First-principles data

Q: What does r²SCAN shifted to the HSE06 gap give for Rb3PdH5 (P4/mbm)?
A: The direct-transition absorption onset at α = 1 × 10⁴ cm⁻¹ is 3.92 eV, the calculated blueshift of the absorption onset from the bandgap is 0.12 eV, the direct-transition absorption onset at α = 10 × 10⁴ cm⁻¹ is 4.54 eV, the direct optical absorption coefficient α at λ = 589 nm is 0.00 per μm and the ideal solar cell efficiency η (thickness L = 0.5 μm, direct absorption) is 0.1 %.

Task: estimate the r²SCAN shifted to the HSE06 gap result for monoclinic AgAl2O2(AsO4) (C2/c).
Answer: direct-transition absorption onset at α = 1 × 10⁴ cm⁻¹ 4.65 eV, calculated blueshift of the absorption onset from the bandgap 0.67 eV, direct-transition absorption onset at α = 10 × 10⁴ cm⁻¹ 6.33 eV, direct optical absorption coefficient α at λ = 589 nm 0.00 per μm and ideal solar cell efficiency η (thickness L = 0.5 μm, direct absorption) 0.0 %